DFT results

Q: What does B3LYP-D4/C-PCM give for the first intermediate in the aqueous cleavage of the Si-O bond of Si(OH)3-OSn(OH)3 (a cluster model of a silicate of Sn) by F⁻ (3 further explicit waters, etchant at 1 mol/L, associative path; at this point: adduct)?
A: The d(Si–O) for the bond to the leaving group is 1.703 Å, the Si-F bond length (entering group) is 1.759 Å and the ∠(new bond, bond to LG) is 180 degrees.

Q: What does B3LYP-D4/C-PCM give for the fourth transition state in the aqueous cleavage of the Si-O bond of Si(OPO(OH)2)(OSiH3)2-OSiH3 (a cluster model of SiO2) by water (3 further explicit waters, in pure water, associative path; at this point: Si-O breaks)?
A: The d(Si–O) for the bond to the leaving group is 2.268 Å and the imaginary frequency (absolute value) is 83 cm⁻¹.

Task: estimate the B3LYP-D4/C-PCM result for the first transition state in the aqueous cleavage of the Si-O bond of Si(OH)3-OSi(OH)3 (a cluster model of SiO2) by OH⁻ with N(CH3)4⁺ (3 further explicit waters, etchant at 1 mol/L, its parts already together, associative path; at this point: Si-O forms and 2 H transfers).
Answer: d(Si–O) for the bond to the leaving group 1.652 Å, imaginary frequency (absolute value) 1064 cm⁻¹, Si···O distance for the bond being formed 1.913 Å and entering group–reaction centre–leaving group angle 90 degrees

Task: estimate the B3LYP-D4/C-PCM result for the second intermediate in the aqueous cleavage of the Si-O bond of SiF3-OAs(OH)2 (a cluster model of arsenic-doped oxide) by HF (3 further explicit waters, etchant at 1 mol/L, associative path; at this point: adduct).
Answer: d(Si–O) for the bond to the leaving group 1.773 Å

Task: estimate the B3LYP-D4/C-PCM result for the SiO2 cluster model Si(OH)3-OSi(OH)3 in the intermediate state of its Si–O bond-breaking reaction with HF2⁻ in water (no further explicit waters, etchant at 1 mol/L, associative path; at this point: adduct).
Answer: d(Si–O) for the bond to the leaving group 1.734 Å, Si-F bond length (entering group) 1.730 Å and ∠(new bond, bond to LG) 177 degrees

Q: What does B3LYP-D4/C-PCM give for the fourth transition state in the aqueous cleavage of the Si-O bond of Si(OSiH3)2(NH2)-OSiH3 (a cluster model of silicon oxynitride) by HF with H3O⁺ (3 further explicit waters, etchant at 1 mol/L, its parts already together, associative path; at this point: Si-O breaks)?
A: The d(Si–O) for the bond to the leaving group is 3.113 Å and the imaginary frequency (absolute value) is 47 cm⁻¹.

Task: estimate the B3LYP-D4/C-PCM result for the third transition state in the aqueous cleavage of the Si-O bond of Si(OSiH3)F2-OSiH3 (a cluster model of SiO2) by water (helped by H2SO4) (3 further explicit waters, etchant at 1 mol/L, its parts already together, associative path; at this point: Si-O breaks).
Answer: d(Si–O) for the bond to the leaving group 2.282 Å and imaginary frequency (absolute value) 169 cm⁻¹

Task: estimate the B3LYP-D4/C-PCM result for the first transition state in the aqueous cleavage of the Si-O bond of SiF2-O in the ring SiF2O(SiH2O)2 (a cluster model of strained SiO2) by water (helped by H3PO4) (3 further explicit waters, etchant at 1 mol/L, associative path; at this point: Si-O forms).
Answer: d(Si–O) for the bond to the leaving group 1.641 Å, imaginary frequency (absolute value) 81 cm⁻¹, Si···O distance for the bond being formed 2.169 Å and entering group–reaction centre–leaving group angle 82 degrees

Q: What does B3LYP-D4/C-PCM give for the third transition state in the aqueous cleavage of the Si-O bond of Si(OH)2-O in the ring Si(OH)2O(SiH2O)4 (a cluster model of SiO2) by acid hydrolysis with H3O⁺ (3 further explicit waters, etchant at 1 mol/L, associative path; at this point: Si-O breaks and 2 H transfers)?
A: The d(Si–O) for the bond to the leaving group is 2.004 Å and the imaginary frequency (absolute value) is 532 cm⁻¹.

Task: estimate the B3LYP-D4/C-PCM result for the second intermediate in the aqueous cleavage of the Si-O bond of Si(OH)3-OGa(OH)2(H2O) (a cluster model of a silicate of Ga) by HF2⁻ (3 further explicit waters, etchant at 1 mol/L, associative path; at this point: adduct).
Answer: d(Si–O) for the bond to the leaving group 1.798 Å, Si-F bond length (entering group) 1.729 Å and ∠(new bond, bond to LG) 179 degrees

Task: estimate the B3LYP-D4/C-PCM result for the first transition state in the aqueous cleavage of the Si-O bond of Si(OH)3-OC2H5 (a cluster model of deposited SiO2) by F⁻ (3 further explicit waters, etchant at 1 mol/L, associative path; at this point: Si-F forms).
Answer: d(Si–O) for the bond to the leaving group 1.682 Å, imaginary frequency (absolute value) 139 cm⁻¹, Si···F distance for the bond being formed 2.121 Å and entering group–reaction centre–leaving group angle 175 degrees